Task: estimate the PET-OMat-S (machine-learned potential) result for LuPd5Al4 (space group P4/mmm).
Answer: heat of formation -0.9 eV/atom

Task: estimate the r2SCAN result for Au5NiP (space group P4/mmm).
Answer: calculated Eg 0.0 eV